migration of H interstitials along the (10-11) twin boundary in TaN with the WC structure was studied in RPBE (remark: not checked against measurements), where its migration energy along [1-210] equals 2.29 eV, its migration energy along [10-1-2] equals 3.11 eV, its minimum migration barrier over directions, relative to the bulk value equals 0.40 eV and its migration barrier in the easiest direction minus the bulk's, plus the segregation energy equals -0.71 eV.
Within PBEsol on r2SCAN geometries, vacancy-mediated migration of Ga in Ta (space group Im-3m, No. 229) (on Ta's site, paired with a vacancy of Ta) (remark: not checked against measurements) is found to have a 3D migration barrier of 0.89 eV, a highest transition-state energy among the impurity hops, referenced to the ground-state impurity–vacancy complex of 0.61 eV and a binding energy of the solute–vacancy pair (positive values mean binding) of 0.44 eV.
Within optB86b-vdW on r2SCAN geometries, Zn_i diffusion in N1 Nb2 (space group P-31m, No. 162) (remark: not checked against measurements) is found to have an activation energy for migration within the (001) plane of 1.32 eV, a 3D migration barrier of 2.95 eV, a formation energy of the highest transition state for Zn migration, referenced to bulk Zn of 5.89 eV, a relative energy of the true interstitial configuration, referenced to the most stable configuration with the atom on a host site of 0.17 eV and a diffusion barrier between interstitial sites, excluding paths that rest on a host atom's site of 1.15 eV.
Vacancy-mediated migration of Ni in Si2 Ti1 (space group Cmcm, No. 63) (on Si's site, paired with a vacancy of Si, axes a < c < b) was studied in optB86b-vdW on r2SCAN geometries (remark: not checked against measurements; activation energies built on it missed their lab check), where its activation energy for migration within the (010) plane equals 1.25 eV, its upper bound on the migration barrier for three-dimensional diffusion equals 2.29 eV and its highest transition-state energy among the impurity hops, referenced to the ground-state impurity–vacancy complex equals 1.25 eV.
Within DFT (r2SCAN), migration of the complex of substitutional Cu and a vacancy on Al sites along the Σ3 (111) symmetric tilt grain boundary about [1-10] in CsCl-structured IrAl (remark: not checked against measurements) is found to have a migration energy along [1-10] of 1.12 eV, a migration energy along [11-2] of 1.12 eV, a minimum migration barrier over directions, relative to the bulk value of -1.49 eV and a migration barrier in the easiest direction minus the bulk's, plus the segregation energy of 1.15 eV.
Pd migration by the vacancy mechanism in IrSi (space group Pnma) (on Si's site, paired with a vacancy of Si, axes b < a < c) was studied in optB86b-vdW on r2SCAN geometries (remark: not checked against measurements; an upper bound; activation energies built on it missed their lab check), where its migration energy along [010] equals 0.77 eV, its upper bound on the migration barrier for three-dimensional diffusion equals 1.82 eV and its highest transition-state energy among the impurity hops, referenced to the ground-state impurity–vacancy complex equals 0.16 eV.
Within hybrid DFT (HSE06), vacancy-mediated S diffusion on the O sublattice in argutite (GeO2) (path: the lowest for long-range travel, charge 0) (remark: not checked against measurements) is found to have an Em of 3.92 eV.
diffusion of the pair of substitutional Ti and a vacancy on Si sites along the (114)[1-10] symmetric tilt grain boundary in C11b WSi2 was studied in DFT-PBEsol (remark: not checked against measurements), where its migration energy along [1-10] equals 2.13 eV, its migration energy along [22-1] equals 4.26 eV, its minimum migration barrier over directions, relative to the bulk value equals 0.89 eV and its migration barrier in the easiest direction minus the bulk's, plus the segregation energy equals -1.94 eV.